Simulation summary

Q: What does PBEsol + Boltzmann transport with a constant mean free path give for NbRh3 (Pm-3m, no. 221) (r²SCAN geometry) (remark: the same calculation in r2SCAN missed its lab check)?
A: The nH(295 K) from the magnitude of the mean Hall coefficient is 6.54 ×10²² cm⁻³ and the Hall mobility per nm of mean free path at 295 K is 1.03 cm2/V·s.

Q: What does r²SCAN + Boltzmann transport with electron-phonon scattering give for A15 Mo3Ge (remark: this method missed its lab check on Hall coefficients for a constant mean free path)?
A: The ordinary low-field Hall coefficient RH at 295 K (negative for electrons) is 0.540 ×10⁻¹⁰ m³/C and the phonon-limited Hall mobility μH at 295 K is 3.6 cm2/V·s.

Task: estimate the r²SCAN with HSE06 band edges + a polaron self-interaction correction result for Ba on the Sc site in ScAl7N8 (Cm, no. 8) (ordered alloy) (remark: such peaks were too low in GaN; this method missed its lab check on levels).
Answer: luminescence peak if a centre of charge 0 captures an electron radiatively 2.45 eV

Q: What does harmonic transition-state theory on optB88-vdW//rev-vdW-DF2 give for the reaction cyclo[CH2CH2CH2CH2CH]* → cyclo[CH2CH2CH2CHCH]* + H* on Al-terminated θ-CuAl2(001) (remark: the same calculation in rev-vdW-DF2 missed its lab check on barriers)?
A: The log₁₀ of the forward rate constant kf (s⁻¹) at 200 °C is 3.5, the log₁₀ of the forward rate constant kf (s⁻¹) at 300 °C is 5.2, the log₁₀ of the forward rate constant kf (s⁻¹) at 400 °C is 6.3 and the log10(k_rev/s⁻¹) at 300 °C, per site at unit coverages is 5.4.

Q: What does HSE06 on r²SCAN geometries give for an O atom (bonded to 1 Ga and 3 Zn at 1.83 to 2.14 Å) in amorphous In-Ga-Zn oxide (In:Ga:Zn = 5:1:6) (defect-free, quenched sample 1) (remark: such values missed their lab check; a learned potential made the glass)?
A: The nuclear quadrupole coupling constant C_Q of ¹⁷O is -2.79 MHz.

Task: estimate the optB88-vdW//rev-vdW-DF2 result for the reaction Al(N(CH3)2)2(Me-amd)* → Al(N(CH3)2)2* + Me-amd* on Al-terminated RuAl(100) (Me-amd: N,N'-dimethylacetamidinate) (remark: the same calculation in rev-vdW-DF2 missed its lab check; the saddle is mainly another motion than the bond's breaking).
Answer: reaction barrier measured from the adsorbed reactant 0.77 eV and transition-state energy relative to the gas-phase reactant -2.23 eV

Task: estimate the r²SCAN+rVV10 result for epitaxial Cu strained to the in-plane lattice of Ni(110) (3 monolayers).
Answer: WF 4.48 eV, shortest bond from the contact layer to a substrate Ni atom 2.48 Å, Bader charge per atom in the first layer 0.02 e, size of the outermost atomic layer's Hirshfeld spin moment, per atom 0.02 μ_B and top-layer εd relative to EF -2.46 eV

Task: estimate the HSE06 result for the complex formed by Hf on the Si site and an O self-interstitial in quartz (SiO2) (P3_221, no. 154) (charge -1, spin 1/2, about C1 symmetry, nucleus: O with 1 Si at 1.68 Å and 1 Hf at 2.05 Å, part of the defect, 2.05 Å from the atom with the most spin).
Answer: ¹⁷O principal hyperfine coupling constant (smallest in magnitude) 50.7 MHz, intermediate-magnitude principal value of the ¹⁷O hyperfine tensor 52.2 MHz, principal component of A(¹⁷O) with the largest absolute value -173 MHz and core spin-polarisation contribution to A_iso(¹⁷O) 64.5 MHz